DFT results

## amorphous SiO2 with 4.1 Si-CH3 per nm², O atom (in C11H20O2; bonded to C, and to Si of the surface; accepting an H bond from O) of reacted 2,2,6,6-tetramethyl-3,5-heptanedione (enol) (turned into C12H23O2 (with CH3 from the slab, on Si)), coverage 0.34 per nm²
r2SCAN ΔSCF on r2SCAN+rVV10 geometries results
remark: its lab check passed, but had no case like this; one small patch, and a learned potential made the glass; other products may be lower
O 1s XPS peak position on a binding-energy scale zeroed at the adsorbate-free surface's vacuum level and calibrated with one measured line: 537.12 eV
XPS chemical shift of O 1s from the substrate component: -0.22 eV
initial-state contribution to the O 1s core-level shift relative to the substrate peak: 0.03 eV
screening component of the substrate-referenced oxygen 1s binding-energy shift: -0.25 eV